Al in Fm$\bar{3}$m, random substitution of aluminum by germanium, 25.0 defects per 100 lattice sites; r2SCAN on PBEsol geometries; density of states at the Fermi level: 0.39 states/(eV atom)
Cu-Al compound Cu$_{3}$Al in Pmmn, free-standing (100) slab, 1.47 nm thick,, a shorter than b, 7 atomic layers; r2SCAN; density of states at the Fermi level: 0.331 states/(eV atom)
NiSi$_{2}$ (nickel silicide) in Fm$\bar{3}$m, random substitution of nickel by platinum, 12.1 defects per 100 lattice sites, i.e. 36% of the Ni sublattice; PBEsol; density of states at the Fermi level: 0.28 states/(eV atom)
Mo in Im$\bar{3}$m, random substitution of molybdenum by chlorine, 12.0 defects per 100 lattice sites; LDA on PBEsol geometries (remark: many defects may have changed form on relaxing); density of states at the Fermi level: 0.66 states/(eV atom)
Ni-Al compound NiAl in Pm$\bar{3}$m, random substitution of aluminum by sulfur, 11.8 defects per 100 lattice sites, i.e. 24% of the Al sublattice; r2SCAN on PBEsol geometries (remark: the lattice partly rebuilt itself on relaxing; not fully relaxed); density of states at the Fermi level: 0.36 states/(eV atom)
Pt2Si in I4/mmm, free-standing 2.96 nm thick (101) film, 27 atomic layers, both faces Pt-terminated and cut 0.82 Å above the next Si layer; PBEsol on rescaled r2SCAN geometries; density of states at the Fermi level: 0.267 states/(eV atom)
IrSi in Pnma, free-standing 1.25 nm thick (101) film, 18 atomic layers, both faces Ir-terminated and cut 0.21 Å above the next Si layer; PBEsol + non-self-consistent spin-orbit coupling on rescaled r2SCAN geometries (remark: functionals differ widely on its moments); density of states at the Fermi level: 0.590 states/(eV atom)
Ir in Fm$\bar{3}$m, random substitution of iridium by titanium, 2.9 defects per 100 lattice sites; r2SCAN on PBEsol geometries; density of states at the Fermi level: 0.84 states/(eV atom)